Calculated properties

At the DFT-r2SCAN level, an O atom (bonded to 3 In and 1 Zn; 3.01 Å from the defect) at interstitial H (charge -1; as H on metal; nearest metals In at 1.8 Å, In at 2.1 Å, In at 2.7 Å, Zn at 3.1 Å and Zn at 3.4 Å) in amorphous InZnO_x (In/Zn = 2/1) (remark: such values missed their lab check; a learned potential made the glass; usually not the lowest form at this charge) shows a quadrupole coupling C_Q of ¹⁷O of -2.47 MHz and a field-gradient asymmetry η of 0.86.